DFT results

Compound & System & Method & Remark & Ground-state Bader charge of Cl [e] & Bader charge on core-ionised Cl, counting the hole's positive charge [e] & Bader electron gain ΔN of the adsorbate in response to core ionization (overestimates the transferred charge) \\
\hline
bare Rh(111) & Cl atom (in Cl3Si; bonded to Si, and to Rh of the surface; one of 2 alike) of the adsorbed product of the step SiCl4 → SiCl3* + Cl*, coverage 1.01 per nm² & r²SCAN on r²SCAN+rVV10 geometries & the product may have lower forms & -0.66 & -0.08 & 0.69 \\
clean C54 TiSi2(001) surface & Cl atom (bonded to Ti of the surface; one of 2 alike) of reacted SOCl2 (split into S (on Si and Ti), O (on Si and Ti) and 2 × Cl (on Ti)), adsorbed at an areal density of 0.64/nm² & r²SCAN on r²SCAN+rVV10 geometries & the thin slab distorts; the surface is metastable, as it has a lower form; other products may be lower & -0.61 & -0.01 & 0.46 \\